DFT results

With r2SCAN meta-GGA, we obtain for Ni3PbSn (Pnma) a crystallographic density Dx of 10.75 g cm⁻³, a cohesive energy of the solid of 4.05 eV atom⁻¹ and an electronic DOS g(EF) of 0.623 per eV per atom.
Calculations on GeSi4 (I41/a) with r2SCAN meta-GGA yield a crystallographic density Dx of 2.98 g cm⁻³, an energy relative to competing phases of 4 meV/atom and a cohesive energy of the solid of 4.51 eV atom⁻¹.